Q: What does r2SCAN+rVV10 give for the band of the Hf-O stretch of O bonded to C and Hf (2 modes per cell) at the reacting site after the step O-H* + Hf(OMe)4 → O-Hf(OMe)3* + MeOH on OH-terminated α-cristobalite SiO₂(101) with 4.9 single Si-OH groups per nm² (computational cell 1.6 nm² in area) (remark: the product may have lower forms; less sure, as it couples to atoms that were held)?
A: The share of the named motion in the band is 76 %.

Q: What does r2SCAN+rVV10 give for the band of the twist of NH2 bonded to Hf and Si (the highest in wavenumber of 3 such; one mode per cell) at the reacting site after the step N-H* + HfBr4 → N-HfBr3* + HBr on β-Si₃N₄(0001) with NH₂ and NH coverages of 6.0 and 6.0 nm⁻² (computational cell 1.5 nm² in area) (remark: the product may have lower forms)?
A: The share of the named motion in the band is 70 %.